Within r2SCAN, a (110) slab of zinc blende InSb (film thickness 9.2 Å) is found to have a specific surface energy of 0.4 J/m^2.

A (100) slab of Ga$_2$InAs$_3$ (I$\bar{4}$m2, #119) (film thickness 10.4 Å) was studied in rVV10, where its calculated direct band gap equals 0.431 eV.